Simulation summary

formula; symmetry; theory; result
hexagonal intermetallic BaPtAl9; P63/mmc, No. 194; DFT (r2SCAN); "average Bader charge of Ba 1.12 e; average Bader charge of Pt -4.75 e; average Bader charge of Al 0.40 e"
rhombohedral strontium iridium oxide Sr3Ir2O9; R-3c, No. 167; DFT (r2SCAN); energy separation to the next valence band of the same spin 0.00 eV
monoclinic TiRbPo2; C2/c, No. 15; r2SCAN+rVV10; "EFG tensor eigenvalue Vzz for Rb 0.59 ×10²¹ V/m²; (Vxx − Vyy)/Vzz at the Rb site 0.58; magnitude of e²qQ/h at the Rb site 1.89 MHz; highest Rb NQR frequency 0.997 MHz; EFG tensor eigenvalue Vzz for Ti -3.19 ×10²¹ V/m²; (Vxx − Vyy)/Vzz at the Ti site 0.12"
tetragonal manganese titanium oxide MnTiO4; I-4m2, No. 119; r2SCAN+U shifted to the HSE06 gap; "RI at 589 nm (polarization ⊥ c) 3.21; refractive index along the c axis at 589 nm 2.58"
tetragonal barium rhodium copper nitride Ba2RhCuN; P4/mmm, No. 123; r2SCAN+rVV10; "EFG tensor eigenvalue Vzz for Ba -23.9 ×10²¹ V/m²; (Vxx − Vyy)/Vzz at the Ba site 0.02; magnitude of e²qQ/h at the Ba site 137 MHz; highest Ba NQR frequency 68.3 MHz; EFG tensor eigenvalue Vzz for Rh -17.2 ×10²¹ V/m²; (Vxx − Vyy)/Vzz at the Rh site 0.00"
orthorhombic W3NbNa2K2O12; Pmm2, No. 25; hybrid DFT (HSE06); calculated band gap 0.00 eV
triclinic silver dichromate; P-1, No. 2; hybrid DFT (HSE06); calculated band gap 2.49 eV
orthorhombic silver palladium oxide AgPd3O6; Cmmm, No. 65; DFT (r2SCAN); "real part ε1 of the complex permittivity for 633 nm light 4.8; imaginary part of the dielectric function at 633 nm 16"
hexagonal intermetallic GdMg2Cu9; P63/mmc, No. 194; DFT (r2SCAN); "second-order elastic constant C11 175 GPa; second-order elastic constant C12 80.7 GPa; second-order elastic constant C13 77.4 GPa; second-order elastic constant C33 186 GPa; second-order elastic constant C44 42.8 GPa"
Sc11Fe4In9; Cmmm; DFT (r2SCAN); "Sc-3d N(EF) per eV per Sc atom 0.54; Fe-3d N(EF) per eV per Fe atom 0.55; In-5s N(EF) per eV per In atom 0.010; In-5p N(EF) per eV per In atom 0.21"
BaCaLa2Ni; P4/mmm; DFT (r2SCAN); "average Bader charge of Ba 0.52 e; average Bader charge of Ca 1.16 e; average Bader charge of La 0.21 e; average Bader charge of Ni -2.11 e"
tetragonal strontium manganese rhodium antimonide Sr2MnRh4Sb3; P-4m2, No. 115; DFT (r2SCAN); "n(Mn 3d) per atom summed over filled states 5.5; centroid of the occupied Mn 3d PDOS (EF = 0) -3.10 eV; n(Rh 4d) per atom summed over filled states 8.6; centroid of the occupied Rh 4d PDOS (EF = 0) -2.54 eV; n(Sb 5s) per atom summed over filled states 1.6; centroid of the occupied Sb 5s PDOS (EF = 0) -10.21 eV"
orthorhombic hafnium zirconium oxide Hf6Zr3O; Cmc21, No. 36; DFT (r2SCAN); "Hf-5d N(EF) per eV per Hf atom 0.47; Zr-4d N(EF) per eV per Zr atom 0.52; O-2p N(EF) per eV per O atom 0.019"
ZrNb5Mo6; Immm; DFT (r2SCAN); average volume per atom 16.9 A^3/atom
orthorhombic platinum boride Pt3B; Imm2, No. 44; DFT (r2SCAN); "plasma frequency ωp 6.17 eV; Fermi velocity vF (rms) 6.95 ×10⁵ m/s; electrical resistivity times electron MFP 9.31 ×10⁻¹⁶ Ω m²; lowest plasma frequency ωp 5.73 eV; largest principal value of ωp 6.58 eV; ρ0λ along the best axis 8.15 ×10⁻¹⁶ Ω m²"
SrYAuTeSe2; Cmcm; r2SCAN+rVV10; "average Bader charge of Sr 1.51 e; average Bader charge of Y 1.93 e; average Bader charge of Au -0.40 e; average Bader charge of Te -0.85 e; average Bader charge of Se -1.10 e"
LaPdGa3Ge; I4mm; DFT (r2SCAN); "n(Ge 4p) per atom summed over filled states 2.7; centroid of the occupied Ge 4p PDOS (EF = 0) -2.90 eV"
monoclinic thallium neptunium selenide Tl3NpSe3; P21/m, No. 11; r2SCAN+rVV10; μ_0M_s 0.20 T
K2NaThF8; Pmmm; hybrid DFT (HSE06); "calculated direct band gap 3.96 eV; calculated energy gap including spin-orbit interaction 3.89 eV"
Rb3CaF6; P-1; DFT (r2SCAN); splitting between the highest spin-up and highest spin-down valence states 0.03 eV
orthorhombic Bi3SbO7; C2221, No. 20; DFT (r2SCAN); "E_above_hull 34 meV atom⁻¹; atomization energy per atom 4.05 eV atom⁻¹; theoretical density 8.78 g/cm^3; formation energy with SOC -1.247 eV atom⁻¹"
YMg2S3; P-3m1; DFT (r2SCAN); calculated band gap 0.00 eV
CaScRh; P4/nmm; DFT (r2SCAN); E_form -0.60 eV atom⁻¹
monoclinic strontium lead iodide Sr2PbI6; C2/m, No. 12; r2SCAN+rVV10; average volume per atom 44.5 A^3/atom